Relaxed structures from a DFT study of the aqueous equilibrium [Hf(OH)2(H2O)6]²⁺ + C3H6O3 ⇌ [Hf(C3H4O3)(H2O)6]²⁺ + 2 H2O; ligand, in any protonation state: L-lactate

They can include metastable forms and fragments. Learned potentials proposed many of the starting structures.

A dissolved species (3 C, 16 H, 1 Hf and 9 O atoms, charge +2, singlet), relaxed in B3LYP-D4 in a continuum of water:
29
pbc="F F F"
Hf 0.363 0.183 -0.485
O -1.214 0.523 0.687
C -1.26 0.215 2.06
C -2.35 -0.81 2.373
C 0.126 -0.286 2.484
O 0.971 -0.382 1.498
O 0.401 -0.569 3.65
H -1.456 1.137 2.637
H -2.16 -1.753 1.838
H -2.385 -1.016 3.453
H -3.329 -0.417 2.061
O -0.027 -2.052 -0.389
O 1.295 0.68 -2.568
O -1.105 -0.477 -2.099
O -0.508 2.17 -1.263
O 2.48 -0.726 -0.576
O 1.674 1.881 0.165
H 0.462 -2.53 0.301
H 0.033 -2.59 -1.197
H 1.202 0.032 -3.286
H 2.221 0.976 -2.587
H -1.418 0.186 -2.737
H -1.889 -0.979 -1.817
H -1.409 2.366 -0.958
H -0.479 2.356 -2.217
H 2.719 -1.283 0.184
H 2.741 -1.213 -1.375
H 1.751 2.682 -0.38
H 2.55 1.696 0.543

A dissolved species (3 C, 16 H, 1 Hf and 9 O atoms, charge +2, singlet), relaxed in B3LYP-D4 in a continuum of water:
29
pbc="F F F"
Hf -0.424 -0.428 0.639
O 1.182 -0.189 -0.953
C 2.162 0.864 -0.864
C 2.427 1.489 -2.222
C 1.616 1.846 0.172
O 0.566 1.434 0.815
O 2.163 2.926 0.369
H 3.089 0.44 -0.442
H 3.19 2.275 -2.124
H 1.508 1.93 -2.635
H 2.806 0.725 -2.917
O -2.276 -1.59 1.216
O 0.931 -1.615 1.499
O -0.506 -2.254 -0.734
O -0.584 -0.113 2.888
O -1.464 0.243 -1.28
O -2.069 1.177 1.181
H -0.314 -0.847 3.464
H -2.814 -2.034 0.54
H 1.56 -2.12 0.965
H -0.343 -3.116 -0.317
H -1.859 2.078 0.884
H -2.433 0.291 -1.328
H -2.984 1.005 0.902
H -1.149 -0.062 -2.148
H -2.886 -1.267 1.9
H -1.393 0.276 3.259
H 1.542 -0.986 -1.377
H -1.244 -2.377 -1.354

A dissolved species (3 C, 14 H, 1 Hf and 8 O atoms, charge +2, singlet), relaxed in B3LYP-D4 in a continuum of water:
26
pbc="F F F"
Hf -0.382 -0.817 -0.53
O -0.653 0.818 0.949
C -0.432 2.211 0.646
C 0.679 2.795 1.503
C -0.111 2.245 -0.845
O 0.072 3.307 -1.428
O -0.045 1.077 -1.417
H -1.379 2.752 0.804
H 1.626 2.262 1.328
H 0.411 2.717 2.567
H 0.813 3.858 1.256
O 0.229 -1.143 -2.661
O -2.249 -1.075 -0.87
O 0.221 -2.974 -0.806
O -0.722 -1.743 1.496
O 1.761 -0.725 0.153
H -0.931 0.664 1.868
H 0.19 -0.36 -3.236
H -0.095 -1.901 -3.177
H -3.191 -1.267 -0.922
H 1.006 -3.223 -1.323
H 0.17 -3.589 -0.054
H 0.037 -2.014 2.04
H -1.403 -2.431 1.589
H 2.112 0.055 0.615
H 2.266 -1.497 0.455

A dissolved species (3 C, 18 H, 1 Hf and 10 O atoms, charge +2, singlet), relaxed in B3LYP-D4 in a continuum of water:
32
pbc="F F F"
Hf 0.249 -0.695 0.906
O 0.178 0.754 -2.769
C -0.392 1.974 -2.28
C -1.722 2.285 -2.95
C -0.495 1.857 -0.758
O 0.384 1.093 -0.198
O -1.352 2.478 -0.118
H 0.32 2.801 -2.46
H -2.116 3.247 -2.592
H -1.578 2.356 -4.038
H -2.459 1.496 -2.738
O -1.457 -1.194 -0.005
O 2.536 -0.291 0.764
O 1.042 -1.275 -1.181
O -1.038 -1.835 2.454
O 1.154 -2.76 1.054
O 1.212 -0.401 2.979
O -0.977 0.858 2.033
H 0.467 0.878 -3.685
H -1.538 -1.13 -0.967
H 2.88 -0.228 -0.142
H 2.876 0.483 1.242
H 0.769 -0.568 -1.825
H 0.722 -2.119 -1.537
H -1.69 -2.439 2.061
H -0.65 -2.289 3.22
H 1.083 -3.274 1.875
H 2.042 -2.923 0.694
H 1.924 -1.002 3.254
H 0.655 -0.252 3.76
H -1.751 0.531 2.519
H -1.28 1.582 1.426

A dissolved species with 12 outer waters (3 C, 40 H, 1 Hf and 21 O atoms, charge +2, singlet), relaxed in B3LYP-D4 in a continuum of water:
65
pbc="F F F"
Hf 0.239 -0.343 0.454
O -1.515 0.166 1.375
C -1.785 -0.031 2.742
C -2.951 -0.995 2.955
C -0.504 -0.522 3.414
O 0.505 -0.632 2.616
O -0.449 -0.788 4.624
H -2.031 0.94 3.214
H -2.72 -1.982 2.527
H -3.165 -1.113 4.028
H -3.85 -0.596 2.463
O -0.199 -2.532 0.82
O 1.298 -0.676 -1.492
O -1.357 -1.153 -1.031
O -0.392 1.462 -0.706
O 2.32 -1.312 0.857
O 1.638 1.29 0.913
H 0.427 -3.022 1.419
H -0.387 -3.094 0.052
H 0.946 -1.234 -2.236
H 1.893 -0.007 -1.922
H -1.451 -0.738 -1.915
H -2.237 -1.114 -0.624
H -1.31 1.79 -0.551
H -0.15 1.666 -1.648
H 2.301 -2.096 1.463
H 2.69 -1.621 0.016
H 1.329 2.247 0.895
H 2.206 1.172 1.718
O -2.952 2.003 0.078
H -2.618 1.248 0.629
H -3.394 1.606 -0.711
O 0.944 3.832 0.89
H 1.274 4.287 1.68
H -0.029 4.023 0.865
O 2.648 -0.9 -5.03
H 1.877 -1.372 -4.64
H 3.364 -1.554 -5.048
O 0.437 -1.919 -3.693
H -0.362 -1.351 -3.797
H 0.121 -2.835 -3.702
O -1.734 4.358 0.81
H -2.23 3.569 0.489
H -1.952 5.067 0.186
O 1.746 -3.442 2.416
H 1.677 -3.217 3.385
H 2.155 -4.318 2.358
O 2.71 0.959 -3.073
H 3.552 1.411 -2.916
H 2.851 0.324 -3.824
O 2.835 0.722 3.28
H 3.66 0.217 3.215
H 2.124 0.047 3.297
O 1.482 -2.707 4.999
H 0.839 -1.958 4.938
H 2.297 -2.313 5.346
O -1.588 -0.002 -3.597
H -2.02 -0.044 -4.463
H -0.975 0.775 -3.623
O 0.223 1.992 -3.253
H 0.148 2.91 -3.556
H 1.183 1.751 -3.296
O -3.951 0.936 -2.24
H -3.152 0.595 -2.697
H -4.528 0.164 -2.138

A dissolved species with 12 outer waters (3 C, 40 H, 1 Hf and 21 O atoms, charge +2, singlet), relaxed in B3LYP-D4 in a continuum of water:
65
pbc="F F F"
Hf -0.637 0.226 0.163
O -2.399 0.268 1.246
C -2.497 -0.154 2.586
C -3.46 -1.33 2.759
C -1.094 -0.508 3.078
O -0.171 -0.384 2.192
O -0.876 -0.89 4.241
H -2.846 0.687 3.216
H -3.129 -2.191 2.159
H -3.513 -1.63 3.815
H -4.468 -1.038 2.431
O -1.019 -2.014 0.012
O 0.492 0.88 -1.677
O -1.988 -0.209 -1.593
O -1.646 2.24 -0.307
O 1.414 -0.79 0.193
O 0.621 1.876 0.972
H -0.469 -2.534 0.644
H -0.769 -2.358 -0.889
H 0.431 0.383 -2.542
H 1.437 1.146 -1.554
H -1.992 0.423 -2.36
H -2.939 -0.31 -1.321
H -2.612 2.173 -0.253
H -1.434 2.757 -1.129
H 1.425 -1.61 0.743
H 1.805 -1.057 -0.674
H 0.75 2.667 0.392
H 1.536 1.64 1.292
O -0.85 3.671 -2.453
H -1.271 4.537 -2.565
H 0.009 3.841 -1.992
O 1.493 -2.209 4.102
H 1.638 -2.758 4.887
H 0.658 -1.696 4.267
O 0.18 -0.408 -3.993
H -0.119 -1.271 -3.64
H -0.634 0.103 -4.178
O 3.027 1.766 -1.164
H 3.816 1.579 -1.692
H 3.247 1.538 -0.231
O -4.406 -0.289 -0.439
H -4.938 0.493 -0.65
H -3.814 -0.014 0.312
O -0.117 -2.772 -2.424
H 0.851 -2.626 -2.322
H -0.219 -3.688 -2.725
O 3.647 -0.95 2.897
H 2.874 -1.366 3.349
H 3.962 -1.625 2.277
O 0.985 -3.116 1.574
H 1.444 -3.942 1.36
H 1.168 -2.931 2.527
O 3.169 1.361 1.578
H 3.337 0.506 2.06
H 3.622 2.048 2.089
O 2.456 -1.817 -2.108
H 3.264 -2.338 -1.976
H 2.644 -1.234 -2.86
O 1.319 3.859 -0.817
H 2.091 3.296 -1.059
H 1.682 4.705 -0.516
O -1.905 1.437 -3.74
H -1.522 2.277 -3.398
H -2.739 1.676 -4.17

A dissolved species with 12 outer waters (3 C, 38 H, 1 Hf and 20 O atoms, charge +2, singlet), relaxed in B3LYP-D4 in a continuum of water:
62
pbc="F F F"
Hf -0.493 0.413 0.301
O -0.659 1.653 2.12
C -0.342 3.05 2.141
C 0.732 3.36 3.173
C 0.075 3.402 0.718
O 0.529 4.517 0.438
O -0.077 2.457 -0.147
H -1.263 3.617 2.362
H 1.66 2.815 2.942
H 0.383 3.066 4.173
H 0.942 4.439 3.182
O -0.279 0.565 -1.904
O -2.464 0.229 0.243
O -0.346 -1.695 -0.567
O -0.422 -1.019 2.07
O 1.684 0.355 0.591
H -1.167 1.366 2.959
H -0.187 1.442 -2.4
H -0.843 -0.042 -2.442
H -2.994 -0.438 -0.25
H 0.566 -2.099 -0.692
H -0.885 -2.342 -0.048
H 0.444 -1.497 2.109
H -1.107 -1.717 1.962
H 2.342 0.859 0.012
H 2.108 -0.426 1.018
O 2.106 -2.044 1.721
H 2.221 -2.462 0.835
H 2.801 -2.397 2.297
O 3.299 1.599 -1.033
H 2.897 2.454 -1.314
H 3.125 0.973 -1.769
O -1.773 -1.497 -2.931
H -1.59 -1.941 -3.773
H -1.195 -1.923 -2.265
O 2.077 -5.092 -2.207
H 1.389 -5.686 -1.866
H 2.904 -5.586 -2.091
O 2.075 -2.664 -0.938
H 2.345 -1.98 -1.593
H 2.094 -3.535 -1.403
O 2.05 3.978 -1.802
H 2.569 4.731 -2.125
H 1.528 4.312 -1.032
O 2.342 -0.469 -2.623
H 1.424 -0.164 -2.468
H 2.418 -0.585 -3.583
O 0.056 2.778 -3.256
H 0.809 3.255 -2.827
H 0.354 2.582 -4.157
O -2.162 -2.941 1.009
H -2.242 -3.895 1.161
H -2.881 -2.697 0.384
O -3.8 -0.322 2.595
H -3.731 -1.286 2.671
H -3.32 -0.106 1.757
O -2.057 1.002 4.166
H -1.595 0.402 4.772
H -2.744 0.447 3.709
O -3.759 -1.864 -1.004
H -4.701 -1.876 -1.23
H -3.267 -1.834 -1.853

A dissolved species with 12 outer waters (3 C, 38 H, 1 Hf and 20 O atoms, charge +2, singlet), relaxed in B3LYP-D4 in a continuum of water:
62
pbc="F F F"
Hf -0.395 0.484 -0.316
O -0.716 1.807 1.412
C -0.361 3.195 1.417
C 0.584 3.518 2.566
C 0.248 3.476 0.048
O 0.687 4.595 -0.236
O 0.261 2.473 -0.763
H -1.283 3.794 1.496
H 1.513 2.933 2.478
H 0.099 3.279 3.523
H 0.832 4.589 2.558
O -0.054 0.637 -2.509
O -2.368 0.428 -0.661
O -0.299 -1.615 -1.197
O -0.599 -0.788 1.45
O 1.761 0.137 0.04
H -1.38 1.579 2.159
H 0.624 1.247 -2.933
H -0.131 -0.151 -3.068
H -2.731 -0.117 -1.385
H 0.584 -1.882 -1.587
H -0.587 -2.347 -0.59
H 0.021 -0.721 2.24
H -0.864 -1.735 1.339
H 2.363 0.309 -0.736
H 2.052 -0.762 0.386
O 1.932 4.647 -2.689
H 1.454 5.277 -3.25
H 1.457 4.662 -1.82
O -3.791 -3.263 -0.444
H -3.548 -2.717 -1.23
H -4.441 -2.73 0.04
O 1.008 -0.816 3.513
H 1.258 -1.762 3.408
H 1.825 -0.317 3.355
O -3.9 -0.294 1.488
H -3.356 -0.061 0.691
H -3.682 -1.221 1.67
O 1.836 2.12 -3.591
H 1.864 3.073 -3.292
H 1.872 2.134 -4.56
O 1.387 -3.471 2.821
H 0.51 -3.87 2.696
H 1.893 -4.122 3.332
O -1.342 -3.235 0.67
H -1.027 -4.12 0.905
H -2.28 -3.326 0.346
O -2.482 1.275 3.182
H -2.128 0.746 3.913
H -3.062 0.657 2.66
O 2.658 -2.247 0.671
H 2.167 -2.778 1.336
H 2.475 -2.637 -0.204
O -2.817 -1.699 -2.499
H -2.952 -1.838 -3.448
H -1.852 -1.77 -2.345
O 2.102 -2.241 -2.138
H 2.173 -2.745 -2.963
H 2.581 -1.392 -2.29
O 3.259 0.285 -2.173
H 4.213 0.444 -2.134
H 2.877 0.988 -2.755
